First-principles data

compound  space group  case  functional  remark  result
dissociation of adsorbed CH3CCH into CH3CC* and H* on Si-terminated NiSi2(111)  -  -  RPBE//rev-vdW-DF2  not checked against measurements  ΔrE for separately adsorbed species 0.59 eV
TiN  Fm-3m  under a constant hydrostatic pressure of 8 GPa, in shear on (110) along [1-10], other stresses relaxed, stress and strain counted from the hydrostatic state  r2SCAN meta-GGA  -  relative change in shear-plane spacing at 1.4% shear strain 0.0 %; relative change in shear-plane spacing at 3.5% shear strain 0.2 %; relative change in shear-plane spacing at 7% shear strain 0.7 %; relative change in shear-plane spacing at 10.5% shear strain 1.5 %
O2 molecule at an interstitial site in amorphous InGaZnO with an In:Ga:Zn ratio of 2:1:1  -  at a site beside a void where it rests at charge 0 as a triplet O2 molecule, with O bonded to In at 2.54 Å, In at 2.57 Å, and O bonded to no metal, Fermi level at the conduction band minimum, against O2 gas  HSE06 hybrid DFT  a learned potential made the glass; not checked against measurements, and a related check on crystals missed; without dispersion; one site in one model  E_f (q = 0) 1.75 eV; E_f (q = -1) 0.82 eV
Ir(211) with adsorbed SiHF2  -  -  rev-vdW-DF2  -  minimum bond length from adsorbed-species silicon to surface iridium 2.35 Å; length of the F–Si bond in the adsorbed state 1.61 Å; length of the Si–H bond in the adsorbed state 1.49 Å
a-In-Ga-O (cation ratio In:Ga = 3:1)  -  O atom (bonded to 4 In at 2.06 to 2.32 Å), quenched sample no. 2, free of defects  r2SCAN meta-GGA  such values missed their lab check; a learned potential made the glass  NQCC C_Q for ¹⁷O 1.71 MHz; asymmetry parameter η of the electric field gradient tensor 0.80
the gas-phase reaction AlCl3(CO) → AlCl3 + CO  -  -  a collision-limit estimate on CCSD(T)//PBE0-D3(BJ)  not checked against measurements  log10 of an upper bound on the high-pressure rate constant in s⁻¹ at 200 °C 12.1; log10 of an upper bound on the high-pressure rate constant in s⁻¹ at 300 °C 13.0
amorphous mixed oxide of indium, gallium and zinc in the atomic proportions 5:1:3  -  O atom (bonded to 3 In; 3.67 Å from the defect) at interstitial H (charge -1; as H on metal; nearest metals Zn at 1.7 Å, Zn at 1.8 Å, Zn at 1.9 Å, In at 3.3 Å and In at 3.3 Å)  LAK on r²SCAN geometries  such values missed their lab check; a learned potential made the glass; usually not the lowest form at this charge  NQCC C_Q for ¹⁷O 5.72 MHz
aqueous [Ta(H2PO4)2(OH)3(H2O)]  -  octahedral, singlet, ligand bound by 2 phosphoryl O, protonated at phosphoryl O ×4; ligand, in any protonation state: phosphate  ωB97M-V/SMD//B3LYP-D4 with no outer waters  -  q_IAO(Ta) 2.02 e; mean IAO group charge of a coordinated H2PO4 unit -0.58 e; average intrinsic atomic orbital (IAO) charge per OH ligand -0.34 e; total IAO partial charge of the H₂O ligand 0.15 e; IAO partial charge of the most positively charged hydrogen atom 0.445 e
alpha-quartz silicon(IV) oxide  P3_221  antimony substituting for silicon (SbSi)  r²SCAN with HSE06 band edges  this method missed its lab check  highest stable charge state 1 e; lowest charge state that is stable -1 e
4H-carborundum  -  iron at an interstitial site (Fe_i), 4H polytype, charge +1, spin 3/2, about C3v symmetry, nucleus: Si with 4 C at 1.86 to 1.88 Å, 3.93 Å from the atom with the most spin, mean of 3 alike  HSE06 hybrid DFT  the isotropic part lacks core polarization  smallest-magnitude principal value of the ²⁹Si hyperfine tensor -9.65 MHz; ²⁹Si A-tensor principal component of second-largest magnitude -9.67 MHz; largest-magnitude principal value of the ²⁹Si hyperfine tensor -13.3 MHz
gas-phase reaction HfCl4(NCMe) → HfCl4 + MeCN  -  NCMe: acetonitrile  ωB97M-V//PBE0-D3(BJ) in PySCF  not checked against measurements  bond dissociation energy at 298 K (as an enthalpy) 71.1 kJ/mol
amorphous Al2O3 with 7.2 F per nm²  -  surface Al atom (bonded to 2 O and F, and to Cl of the adsorbate; 1.6 Å below the adsorbate-free surface's top heavy atom) beside reacted BCl3 (split into BCl2 (on O) and Cl (on Al)), coverage 0.90 per nm²  r²SCAN+rVV10  one small patch, and a learned potential made the glass; the surface is metastable, as it has a lower form; other products may be lower  shortest Al–O bond length 1.74 Å; longest Al–O bond length 1.80 Å; Al–F bond length 1.78 Å; substrate–adsorbate bond distance d(Al–Cl) 2.09 Å
non-crystalline InGaZnO4  -  Zn atom (with a share of the trapped electrons; neighbours O at 1.99, 2.00 and 2.02 Å; nearest metal Ga at 2.44 Å; 1.86 Å from the defect) at an O vacancy holding one H (charge -1; as H on metal; the missing O was bonded to 3 In and 1 Ga; nearest metals Ga at 1.5 Å, Zn at 1.9 Å, Ga at 2.2 Å, Zn at 3.2 Å and Ga at 3.3 Å)  LAK ΔSCF on r²SCAN geometries  not checked against measurements; a learned potential made the glass; metals trap two of the electrons, and in HSE06 such forms are almost never as stable as charge +1; without the cell's charged background, about 0.2 eV higher per unit of positive charge  core-electron binding energy shift ΔCEBE of Zn 2p from the Zn mean in the defect-free film -0.51 eV
C2H6 adsorbed on the Hf/N-terminated HfN(100) surface  -  -  r²SCAN+rVV10//rev-vdW-DF2  the same calculation in rev-vdW-DF2 missed its lab check on binding energies; the program warned about an electronic state  free energy of adsorption with harmonic vibrational contributions at 200 °C and 10 Pa 0.62 eV; free energy of adsorption with harmonic vibrational contributions at 300 °C and 10 Pa 0.82 eV; free energy of adsorption with harmonic vibrational contributions at 400 °C and 10 Pa 1.02 eV
a-In-Ga-O (cation ratio In:Ga = 1:1)  -  Ga atom (bonded to 4 O; to 5 O without the defect; 2.48 Å from the defect) at interstitial H (charge -1; as a hydroxyl; nearest metals Ga at 2.4 Å, Ga at 2.5 Å, In at 2.7 Å, In at 2.7 Å and Ga at 2.7 Å)  LAK on r²SCAN geometries  such values missed their lab check; a learned potential made the glass; metals trap two of the electrons, and in HSE06 such forms are almost never as stable as charge +1; includes a lasting rearrangement of the glass  nuclear quadrupole coupling constant C_Q of ⁷¹Ga 18.3 MHz
tetragonal polymorph of Hf0.5Zr0.5O2 (P42/nmc) with 3.12% of its cation sites taken by Ge and 3.12% by Ti  -  unstressed, disorder represented by a single Hf15Zr15GeTiO64 quasirandom cell  r2SCAN meta-GGA  not checked against measurements  min(apc, bpc, cpc) 5.066 Å; intermediate pseudocubic lattice constant 5.071 Å; longest cell edge in the pseudocubic setting 5.229 Å